Computed values

When wurtzite GaN co-doped with Li (2.08% of cation sites) and Zr (4.17% of cation sites) (unstressed single-domain crystal, disorder represented by a single Ga45Zr2LiN48 quasirandom cell) is calculated with DFT-HSE06 (remark: not checked against measurements), the C11 is 343 GPa, the C12 is 131 GPa, the C13 is 101 GPa, the C33 is 359 GPa and the C44 is 94 GPa. We ran HSE06 (relaxed in HSE06) on oxygen interstitial (O_i) in amorphous In-Ga oxide with In:Ga = 3:1 (site-averaged value) (remark: a learned potential made the glass; not checked against measurements, and a related check on crystals missed) and found that its transition level ε(0/-) measured down from the CBM is 0.14 eV, its transition level ε(-/2-) measured down from the CBM is 1.11 eV, its transition level ε(0/2-) measured from the VBM is 1.69 eV, its transition level ε(0/-) measured from the VBM is 2.19 eV and its transition level ε(-/2-) measured from the VBM is 1.22 eV. We ran DFT-r2SCAN on the basal-plane full screw dislocation in ZnO (P63mc, #186) (Burgers vector 1/3⟨11-20⟩, line along ⟨11-20⟩, core structure: shuffle set, in the middle of a six-membered ring, dipole array with cores 16 Å apart) (remark: not checked against measurements) and found that its minimum bond angle at the core is 88 deg, its widest bond angle at the dislocation core is 132 deg, its lowest Voronoi volume change per atom with respect to the bulk, dislocation core is -2.6 % and its max. ΔV/V_bulk of the atomic Voronoi cells at the core is 0.6 %. When C incorporated on the Ga sublattice in zinc-blende GaP (off-centre C configuration with q = -1, phonon–electron scattering omitted) is calculated with HSE06 (partly with r2SCAN force constants) + T-matrix and Boltzmann transport (remark: the same calculation in r2SCAN missed its lab check on dopants that give free carriers; the defect's scattering is probably a little low; from a small supercell, whose images affect the defect strongly), the defect concentration giving Δκ_L/κ_L,0 = −10% at 300 K is 3.4e+18 per cm³ and the defect concentration giving Δκ_L/κ_L,0 = −50% at 300 K is 4.7e+19 per cm³. When a neutral Sb atom on Si's site in bare Si(001)-2×1 surface (surface cell area 2.36 nm²) is calculated with r2SCAN+rVV10 (remark: this method missed its lab check), the ΔE(9→top), negative when favorable is -1.69 eV, the ΔE_seg (L9 → L2), <0 favourable is -0.45 eV, the layer-9-to-layer-3 segregation energy, inter-row position, negative values favour segregation is -0.36 eV, the segregation energy to the 3rd atomic layer from the 9th, under a dimer row (negative = energetically favored) is -0.16 eV, the ΔE_seg (L9 → L4, trough site between dimer rows), <0 favourable is -0.32 eV and the E_seg(9→4), site below a dimer row, negative = favourable is -0.25 eV. We ran transition-state theory on ωB97M-V//r2SCAN+rVV10 on the reaction O-H* + HfCpCl3 → O-Hf(C5H5)Cl2* + HCl (HfCpCl3 = trichloro(cyclopentadienyl)hafnium) on a-Ta2O5 (4.7 OH/nm²) (in-plane cell area 1.27 nm², pressure of the gas 10 Pa) (remark: not checked against measurements; one patch of a glass that a learned potential made; other bonds change too; the slab has a lower form; with estimated vibrations) and found that its Arrhenius activation energy for product desorption into the gas phase at 250 °C is 0.50 eV and its common logarithm of k_des in s⁻¹ for the volatile product at 250 °C is 11.3. When the elementary step CH3CCHC(CH3)O* → CH3C(CH)O* + CH3C* on CoAl(110) with mixed Al/Co termination is calculated with r2SCAN+rVV10//rev-vdW-DF2 (remark: not checked against measurements; the slab's lower magnetic state isn't used), the ΔE of reaction with adsorbates at infinite separation is -0.50 eV. When RuH(PF2)2(PF3)* → RuH(PF2)2* + PF3* on Ru(0001) is calculated with harmonic transition-state theory on RPBE//rev-vdW-DF2 (remark: only an estimate, as no saddle converged), the log10 of the forward rate constant in s⁻¹ at 200 °C is -3.7, the log10 of the forward rate constant in s⁻¹ at 300 °C is -0.8, the log10 of the forward rate constant in s⁻¹ at 400 °C is 1.3 and the log10 of the reverse rate coefficient in s⁻¹ per surface site at 300 °C, for unit coverages of the reacting species is 0.5. When a free pair of neutral nitrogen and zirconium atoms (collision: head-on, energy: CM frame, electronic state: lowest found) is calculated with scalar-relativistic CCSD(T) (remark: not checked against measurements; less sure, as one determinant describes the pair poorly), the distance of closest approach r_0 at E = 100 eV is 0.827 Å. We ran rev-vdW-DF2 on antimony incorporated at one Al lattice site 2.8 Å beneath the RuAl(100) surface (Al-terminated) (remark: this method missed its lab check on pure metals) and found that its ΔE for host + SbH3(g) → host with Sb in place of one Al + 3/2 H2(g) + Al(s) is -0.16 eV and its E_seg (vs. equivalent site 5.8 Å deep, negative when this site is preferred) is 0.22 eV. We ran PBEsol on HSE06 geometries on Fe incorporated on the Si sublattice in alpha-quartz SiO2 (P3221, #154) (charge -2, spin 2, about C2 symmetry, nucleus: Fe with 4 O at 1.95 Å, part of the defect and with the most spin) (remark: transition-metal guests' couplings missed their lab check; the orbital term is left out, and may be large) and found that its isotropic ⁵⁷Fe hyperfine coupling constant A_iso is -16.9 MHz and its ⁵⁷Fe dipolar hyperfine parameter A_dip (A∥ = A_iso + 2A_dip) is 5.23 MHz. When one HCl molecule in hydrogenated amorphous SiCN with 39 atomic percent hydrogen (simulated as Si36N22C28H54) (min.-energy site, 1 cell, d(center–nearest atom) = 2.37 Å in pristine glass, min. contact d(H···N) = 2.00 Å) is calculated with r2SCAN+rVV10 (remark: not checked against measurements; the glass is a bond-switching model; for the intact gas, which may also react with the glass), the insertion energy (from the gas phase, negative when bound) is -0.38 eV and the ΔZPE of dissolution is 0.06 eV. We ran DFT-PBEsol on an α-In2Se3-type monolayer of In2Se3 (uniform polarization reversal at fixed lattice) (remark: not checked against measurements) and found that its switching barrier is 40.67 meV per 5-atom cell. We ran DFT-PBEsol on zb-Al0.75Sc0.25N:Gd with Gd on 12.5% of cation sites (stress-free, Al30Sc12Gd6N48 SQS supercell, one configuration) (remark: not checked against measurements) and found that its lattice constant a is 4.602 Å. We ran DFT-r2SCAN on an In atom (bonded to 4 O; to 5 O without the defect; 2.44 Å from the defect) at an O vacancy holding one H (charge +1; as H on metal; the missing O was bonded to 3 In and 1 Zn; nearest metals Zn at 1.9 Å, In at 2.0 Å, In at 2.4 Å, In at 2.4 Å and Ga at 3.5 Å) in a-InGaZnO4 (remark: such values missed their lab check, which had only other elements; a learned potential made the glass) and found that its QCC C_Q for In-115 is 338 MHz and its asymmetry parameter η of the electric field gradient tensor is 0.16. When adsorption of H2O on bare hexagonal La2O3(0001) (0.83 intact molecules per nm²) is calculated with HSE06-D3//r2SCAN+rVV10, the adsorption energy, defined as E(adsorbate/surface) − E(surface) − E(free adsorbate) is -0.70 eV. We ran optB88-vdW//r2SCAN+rVV10 on MoCl5 adsorbed on a full inhibitor layer of pyridine (bound by pyridine → C5H4N* + H*; 3.8 per nm²), less one molecule per cell, on bare C54-TiSi2(001) (1.57 nm² cell) (remark: not checked against measurements; includes a rearrangement of the surface; the slab has a lower form) and found that its adsorption energy of the intact molecule, negative when bound is -4.12 eV. We ran r2SCAN+rVV10 on the reaction Si-F + HF → Si-F + HF of one molecule with one Si-F bond in fluorosilicate glass (SiOF) with 7 atomic percent fluorine (model composition Si36F8O68) (at one 1.59 Å bond picked for a low product, with the attacked Si bonded to 1 F and 3 O, and the leaving F to 1 Si, in the product) (remark: the glass is a bond-switching model) and found that its Bader effective charge of the Si being attacked is 3.27 e and its QTAIM charge of the molecule's F atom is -0.85 e. We ran rev-vdW-DF2 on the reaction Co(tmeda)Cl2(g) + 2 SiH3N(CH3)2(g) → CoSi2(s) + tmeda(g) + 2 HN(CH3)2(g) + H2(g) + 2 HCl(g) (tmeda: tetramethylethylenediamine) (remark: this method missed its lab check, putting depositions too far uphill) and found that its electronic energy of reaction is -0.66 eV, its ΔG_rxn (200 °C, each gas at 1 bar) is -2.36 eV, its ΔG_rxn (300 °C, each gas at 1 bar) is -2.71 eV and its ΔG_rxn (400 °C, each gas at 1 bar) is -3.05 eV. We ran BEEF-vdW on rescaled rev-vdW-DF2 geometries on Ru in place of one Si atom in the top plane of the Si-terminated MnP-type RhSi(011) surface (axes b < a < c) (remark: the same calculation in rev-vdW-DF2 missed its lab check on pure metals) and found that its substitutional energy of Ru at the Si site (μ_Ru and μ_Si from the pure solids) is 3.06 eV and its E_seg (vs. equivalent site 4.2 Å deep, negative when this site is preferred) is -0.75 eV. When gas-phase NH2⁺ formation via e⁻ + GaH(NH2)2 → GaH(NH2) + NH2⁺ + 2e⁻ is calculated with B2GP-PLYP-D3(BJ)//ωB97X-D3(BJ) (remark: not checked against measurements), the 0 K thermochemical threshold energy is 14.96 eV. When an O dangling bond (backed by one Hf) with F in place of the O (charge 0; 1.3 Å into the amorphous HfO2 from the interface; nearest its centre are F at 0.0 Å, Hf at 1.9 Å and O at 2.8 Å) in a stack of a-HfO2 on monolayer WSe2 is calculated with PBEsol on HSE06+D3(BJ) geometries (remark: atoms' shifts narrowly missed their lab check; one small model of the interface), the initial-state shift in the 1s binding energy of one oxygen atom caused by the defect centered 3.2 Å away is 0.05 eV, the initial-state shift in the 1s binding energy of one oxygen atom caused by the defect centered 3.4 Å away is -0.01 eV, the initial-state shift in the 3d binding energy of one selenium atom caused by the defect centered 3.4 Å away is -0.02 eV, the initial-state shift in the 3d binding energy of one selenium atom caused by the defect centered 3.6 Å away is -0.02 eV, the initial-state shift in the 1s binding energy of one oxygen atom caused by the defect centered 3.6 Å away is 0.02 eV and the initial-state shift in the 4f binding energy of one hafnium atom caused by the defect centered 3.6 Å away is 0.00 eV. We ran r2SCAN with HSE06 band edges on H on O's site in rutile TiO2 (P42/mnm) (remark: a further charge may be stable; this method missed its lab check) and found that its max. stable charge state q is 1 e and its minimum stable charge state is 0.00 e. When an O vacancy near the interface of amorphous HfO2 on amorphous In2O3 (6.5 Å into the amorphous In2O3 from interface 1, total charge 0, reaction: the O vacancy + H2 → 2 H on its cations) is calculated with RPBE (remark: one path at one site in one model; not checked against measurements), the energy of the final state with respect to the neutral site plus free H2 is 1.10 eV. We ran r2SCAN+rVV10 on an unsupported 2-cation-layer ZrO2 (100) slab cleaved from the antipolar Pbca phase (orientation given in the axes of a 10.1 × 5.3 × 5.1 Å cell, both faces clean) (remark: this method missed its lab check) and found that its relative change in interlayer spacing from the bulk value for cation layers 1 and 2 (layer 1 at the surface, mean of the two faces) is -6.8 %. When the reaction Hf(CH3NCH2)(N(CH3)2)* → Hf(N(CH3)2)* + CH3NCH2* on Si-terminated HfSi(210) (axes b < c < a) is calculated with rev-vdW-DF2, the hafnium-nitrogen distance in the activated complex (bond being broken) is 3.72 Å, the ν_imag of the transition state (magnitude, slab frozen) is 94 cm^-1, the Q_ads^TS (Bader, net) is -0.59 e and the zero-point vibrational energy correction to the forward reaction barrier is -0.01 eV. When wurtzite GaN co-doped with Be (4.17% of cation sites) and Ti (4.17% of cation sites) (unstressed single-domain crystal, disorder represented by a single Ga44Be2Ti2N48 quasirandom cell) is calculated with DFT (LDA) (remark: not checked against measurements), the piezoelectric modulus e33 is 0.80 C/m2, the piezoelectric modulus e31 is -0.42 C/m2, the piezoelectric modulus e15 is -0.28 C/m2 and the e31,f is -0.63 C/m2. When the C self-interstitial paired with the C self-interstitial in 4H-SiC (4H polytype, charge 0, on the C site with 4 Si at 1.88 to 1.90 Å, atom: C with 1 C at 1.45 Å and 3 Si at 1.82 to 1.86 Å, bonded to the defect's own C) is calculated with HSE06 ΔSCF on r2SCAN geometries (remark: such values missed their lab check), the ΔE_B(C 1s) relative to the same site in the perfect lattice is -0.46 eV and the C 1s core-level shift with respect to the site-averaged pristine bulk value is -0.49 eV. When one H2 molecule in amorphous Si40O70 (SiOₓ, x = 1.75) is calculated with transition-state theory on rev-vdW-DF2 on r2SCAN+rVV10 geometries (remark: not checked against measurements; the glass is a bond-switching model; uncertain by an order of magnitude or more; a real film may be far more permeable), the dilute-gas permeability at 25 °C (log10 of the value in mol/(m s Pa), median of 5 cells) is -22.1, the dilute-gas permeability at 200 °C (log10 of the value in mol/(m s Pa), median of 5 cells) is -18.7, the dilute-gas permeability at 400 °C (log10 of the value in mol/(m s Pa), median of 5 cells) is -16.9 and the dilute-gas permeability at 900 °C (log10 of the value in mol/(m s Pa), median of 5 cells) is -15.0. When gaseous In2(C6H12NO)2(Me)4 in the saturated vapor over solid In2(C6H12NO)2(Me)4 (C6H12NO has SMILES CC([O-])=NC(C)(C)C) (molecular crystal, space group P-1, hypothetical packing copied from the Al analogue) is calculated with rev-vdW-DF2 (remark: this method missed its lab check on differences between like compounds; melting and decomposition are ignored; this method overstates metal-organics' vapor pressures, on average over tenfold; this functional's sublimation energies depend on the pseudopotentials), the amount fraction at the temperature at which the equilibrium vapour pressure is 1 Torr is 0.083. When diffusion of interstitial O in IrSi (Pnma, #62) is calculated with DFT-r2SCAN (remark: not checked against measurements; one hop wasn't confirmed by a DFT saddle, so a barrier may be higher), the E_m along [010] (no ZPE) is 0.33 eV and the E_m along [010] (with ZPE) is 0.30 eV. We ran RPBE ΔSCF on r2SCAN+rVV10 geometries on a Ge atom (bonded to 4 C) of gaseous tetramethylgermane (GeMe4) (free molecule) (remark: a 3p hole stands in for the 3d one) and found that its germanium 3d5/2 ionisation energy referred to the vacuum level and calibrated against one measured line is 35.39 eV and its germanium 3d5/2 core-electron binding energy shift (ΔCEBE) from Ge bonded to 4 H in gaseous GeH4 is -1.46 eV.